Simulation summary

Compound & Space group & Case & Method & Remark & Result \\
\hline
SrAuAs & P-6m2 & +2.4% biaxial strain in the (0001) plane & LAK & - & calculated bandgap energy 0.00 eV \\
tetragonal Ni$_2$NbV$_3$ & P4/mmm & - & SCAN+rVV10 & - & DOS within ~0.2 eV of E$_F$ 1.363 states/eV per atom \\
Ba2Mg4CoPt & Amm2 & Amm2 order with 44% unlike pairs & r2SCAN & - & mass density 4.749 g cm⁻³; nearest-neighbor distance averaged over all atoms 2.892 angstrom; a-axis lattice constant 8.380 angstrom; unit-cell parameter b 13.24 angstrom; lattice parameter c 11.84 angstrom \\
MnCoCu2Te4 & P-42m & - & PBEsol & - & formation enthalpy -0.06 eV per atom \\
hexagonal krypton & P6$_3$/mmc & at p = 8 GPa & SevenNet-l3i5+D3(BJ) (machine-learned potential) & - & ΔH relative to FCC -2.440 meV atom⁻¹ \\
rhombohedral ErRbS$_2$ & R$\bar{3}$m & uniaxially strained by +2% along [1$\bar{1}$00] & r2SCAN0 & doubtful: the k-points may have missed a band edge, or a crossing of bands & calculated bandgap energy 4.16 eV \\
chalcopyrite AgAlSe2 & I-42d & -1.6% uniaxial strain along [110] & WC & - & strain energy 1.053 meV atom⁻¹; tension-positive uniaxial stress -0.854 GPa \\
HfPt3Zn2 & P4/mmm & - & r2SCAN & doubtful: it relaxed to a cell whose proportions differ from the given one's by over 8% & DOS within ~0.2 eV of E$_F$ 0.461 states/eV per atom \\